Computed values

compound; space group; system; functional; remark; magnetic moment per atom [Bohr magnetons per atom]; observed
IrNi6Ag; No. 123; -; r2SCAN meta-GGA; doubtful; 0.69; -
CrPd8; No. 139; -; r2SCAN meta-GGA; not the ground state; 0.25; -
alpha-ferric oxide(11-20) surface; -; slab thickness = 7.0 Å; DFT (PBEsol); -; 0.94; -
Ni2Cu(001) surface; No. 15; slab thickness = 8.1 Å; HSE06 hybrid DFT; doubtful: the cells may be in different spin or electronic states, so their differences needn't come from the stated change; 0.58; -
DyNiSb2; No. 129; -; LDA+U; -; 1.27; -
InCrS3; No. 36; 2D slab, 1L nanosheet; r2SCAN meta-GGA; -; 0.60; -
TiFeSi(010) surface; No. 62; slab thickness = 9.7 Å; DFT-LDA; -; 0.10; -
Fe5Ge; No. 164; -; vdW-DF-cx; -; 1.65; -
Fe5O8; C2/m; (100) surface, 14.3 Å film; HSE12s; doubtful: the run may have ended in a false, metastable or unconverged electronic or spin state; 1.28; -
V2MnPd8; -; (100) thin film, approximately 13 Å thick, indexed in the unit cell of the ordered structure; r2SCAN meta-GGA; -; 0.81; -
HfCrN(100) surface; No. 129; slab thickness = 4.6 Å; DFT (PBEsol); doubtful; 0.41; -
distrontium iridium tetroxide; No. 139; -; HSE06 hybrid DFT; -; 0.14; Sr2IrO4 (K2NiF4 type): saturation moment per atom 0.02 μB (in a saturating field, weak ferromagnetism of canted antiferromagnet, isothermal magnetisation)
UIrSi3(100) surface; No. 107; slab thickness = 4.1 Å; r2SCAN meta-GGA; -; 0.50; -
chromium sulfide chloride; No. 156; -; DFT-LDA; -; 1.00; -
VFeMnGeN; No. 69; -; v2-sregTM; -; 0.83; -
Cr2Fe5; No. 139; -; r2SCAN meta-GGA; -; 1.66; -